Simulation summary

* Mg₁₇Sb₄Te₁₁ [#44]: r²SCAN+rVV10 crystal density 3.70 g cm⁻³, decomposition energy (negative if stable) 40 meV per atom, E_coh 3.00 eV atom⁻¹
* SrCe₆O₁₂ [#148]: r2SCAN meta-GGA crystal density 6.34 g cm⁻³, decomposition energy (negative if stable) 35 meV per atom, E_coh 6.78 eV atom⁻¹, DOS at E_F 1.16 per eV per atom
* Mg₂CdH₆ [#136]: HSEsol V/N 10.5 A^3/atom
* Li₂V₇Si₄S₁₆ [#1]: r²SCAN+rVV10 ΔE_f -1.12 eV atom⁻¹